According to r²SCAN, N at the (10-13)[1-210] symmetric tilt grain boundary in hcp Ru (interstitial, 4.5 solute atoms per nm²) has a closest N-Ru approach of 1.91 Å, a Q_Bader of solute N of -1.05 e and a dilation normal to the GB plane relative to the clean GB of 0.22 Å.